{"formula": "Cl–Si(100)(2×1) with one Si–Cl bond per dimer atom", "case": "surface Si atom (bonded to 3 Si, and to C of the adsorbate; 1.9 Å below the adsorbate-free surface's top heavy atom) beside reacted C2H2 (turned into C2H2Cl (with Cl from the slab, on Si)), adsorbed at an areal density of 0.85/nm²", "xc": "r²SCAN+rVV10", "remark": "other products may be lower", "shortest bond length Si-Si [Å]": 2.36, "longest bond length Si-Si [Å]": 2.42, "bond length Si-C (to the adsorbate) [Å]": 1.85}